A surface Al atom (bonded to 5 O, and to Cl of the adsorbate; 2.0 Å below the adsorbate-free surface's top heavy atom) beside intact adsorbed ZrCl4 on amorphous Al2O3 with 7.2 OH per nm² (coverage 0.90 per nm²) was studied in HSE06 ΔSCF on r2SCAN+rVV10 geometries (remark: its lab check passed, but had no case like this; one small patch, and a learned potential made the glass; the surface is metastable, as it has a lower form; its calibration, in a metal, may not carry over; a bond of the surface opens), where its binding energy Eb of the aluminum 2p3/2 level with respect to the vacuum level of the surface without adsorbates (calibrated to one measured line) equals 79.75 eV.